DFT results

Q: What does LDA give for a sheet of Sb6STe8 (C2/m) (1 monolayer)?
A: The conduction band minimum below the vacuum level is 4.3 eV.

Task: estimate the PBEsol result for the (010) surface plane of ordered In0.5Ga0.5N (Cm) (8.4 Å thin film).
Answer: conduction band minimum below the vacuum level 4.7 eV

Task: estimate the PBEsol result for a neutral B vacancy (site 4 of 4) in WRe3B8 (Cm) (24-atom cell).
Answer: mean outward relaxation of the nearest neighbours around the defect 0.041 Å and maximum host-atom displacement 0.073 Å

Task: estimate the PBE result for RhCo (P-6m2).
Answer: length of lattice vector a 2.663 Å, length of lattice vector c 4.205 Å, volumetric mass density 10.41 g cm⁻³, average nearest-neighbor distance 2.605 Å and minimum interatomic distance 2.605 Å

Q: What does PBE give for the (010) surface plane of Ga2AlNP2 (Cm) (5.5 Å thin film)?
A: The conduction band minimum below the vacuum level is 4.6 eV.

Task: estimate the PBEsol result for the (001) surface plane of ordered Ge0.5Si0.5O2 (P2_1) (7.0 Å thin film).
Answer: conduction band minimum below the vacuum level 5.3 eV

Task: estimate the HSE06@PBE result for the (11-20) surface plane of hexagonal lithium phosphide (P6_3/mmc) (4.2 Å thin film).
Answer: calculated E_g 1.4 eV

Task: estimate the PBEsol result for AlIn3Ga2As6 (P1).
Answer: E_form -0.3 eV atom⁻¹

Q: What does r2SCAN+D3(BJ) give for a sheet of BiSbSeTe2 (Pm) (1 layer)?
A: The CBM effective mass is 0.13 m0.

Q: What does PBEsol give for the (11-20) surface plane of magnesium germanium nitride (R-3m) (8.9 Å thin film)?
A: The ionization energy is 4.4 eV.

Q: What does PBEsol give for the (11-20) surface of SrCuSb (P63/mmc) (6.7 Å film)?
A: The conduction band minimum below the vacuum level is 3.6 eV.

Task: estimate the PW91 result for the (111) surface plane of cesium hexachlorogermanate (Fm-3m) (11.8 Å thin film).
Answer: conduction band minimum below the vacuum level 4.2 eV

Task: estimate the PBE result for a neutral In-site vacancy in zincblende indium arsenide (F-43m) (32-atom host supercell, In-rich regime).
Answer: ΔE_f 3.4 eV

Q: What does r2SCAN give for the (11-20) surface plane of ScCu2GaO4 (P-3m1) (4.6 Å thin film)?
A: The average nearest-neighbor distance is 1.851 Å, the distance between the top and bottom atomic planes of the slab is 3.078 Å and the minimum interatomic distance is 1.806 Å.

Task: estimate the SevenNet-0 (machine-learned potential) result for the (100) surface plane of zirconia (P4_2/nmc) (10.8 Å thin film).
Answer: surface energy γ 0.9 J/m²
When ZrO2 (tetragonal, P42/nmc) is measured, the mean surface energy is 0.9 J/m² (powder, nanostructure, surface enthalpy, nanocrystalline, area from XRD crystallite size, oxide melt solution calorimetry).

Task: estimate the PBEsol result for the (010) surface of CsInTe3 (P21/c) (6.6 Å film).
Answer: surface energy γ 0.1 J/m²

Q: What does PBEsol give for zinc-blende SiGe (F-43m)?
A: The maximum phonon frequency at Γ (simulation cell) is 409.4 cm^-1.

Task: estimate the PBE result for the (010) surface plane of TaWSi4 (Cmmm) (15.9 Å thin film).
Answer: workfunction 4.4 eV

Q: What does AM05 give for the (11-20) surface plane of PtTe (R-3m) (7.9 Å thin film) (remark: doubtful: the result may have an error that comes from the set-up or the analysis)?
A: The electronic DOS in a window of about ±0.2 eV centered on the Fermi energy is 0.550 states/eV per atom.

Task: estimate the rVV10 result for Fe on the Ga site (site 4 of 4) in ordered GaTe0.75S0.25 (P1) (on 1 of 16 sublattice sites).
Answer: substitution energy 1.9 eV

Q: What does PBE+D3(BJ) give for a sheet of tetradymite-type Sb2SeTe2 (thickness of 2 layers)?
A: The conduction band minimum below the vacuum level is 4.3 eV.

Q: What does RPBE give for the (110) surface plane of CoTi (Pm-3m) (4.2 Å thin film) (remark: doubtful: it includes the strain energy of another functional's geometry)?
A: The surface energy γ is 1.8 J/m².

Q: What does r2SCAN give for Y4HfTi2SnO14 (C2/m)?
A: The E_mix (ref. Y4Ti3SnO14 and Y4Hf3SnO14, both R-3m) is 0.967 meV per atom.

Task: estimate the r2SCAN result for the (110) surface of diamond-cubic Ge (Fd-3m) (18.3 Å film, hydrogen-capped).
Answer: ionization energy 4.3 eV

Task: estimate the PBE result for Li6ZnO4 (P4_2/nmc).
Answer: length of lattice vector a 6.569 Å and length of lattice vector c 4.679 Å

Task: estimate the PBE result for a (001) film of iron (approx. thickness 7 Å, Mn instead of the outermost Fe).
Answer: electronic DOS in a window of about ±0.2 eV centered on the Fermi energy 1.060 states/eV per atom, spin polarisation near the Fermi level 41.12 % and maximum atom-resolved spin moment 3.478 μ_B

Task: estimate the PBE result for neutral antisite Hf on the Pt sublattice in a sheet of HfZrPtS6 (calculated in a cell of 36 atoms).
Answer: height difference Δz between the highest and lowest atoms 2.944 Å, mean outward relaxation of the nearest neighbours around the defect 0.098 Å and maximum host-atom displacement 0.109 Å

Task: estimate the PBE result for the (11-20) surface of LuAuGe (P63mc) (6.5 Å film).
Answer: electronic DOS in a window of about ±0.2 eV centered on the Fermi energy 0.560 states/eV per atom

Q: What does HSEsol give for the (11-20) surface of Hg2SSe (P3m1) (4.3 Å film)?
A: The ionization energy is 6.1 eV.

Q: What does PBEsol give for a sheet of ordered Mg0.5Zn0.5Cl2?
A: The conduction band minimum below the vacuum level is 3.5 eV.

Q: What does PBEsol give for neutral antisite P on the B sublattice in GaBP2 (R3m) (28-atom supercell, elemental reference states)?
A: The ΔE_f is 1.3 eV.

Q: What does r2SCAN give for a sheet of Bi3SbTe6?
A: The conduction band minimum below the vacuum level is 4.4 eV.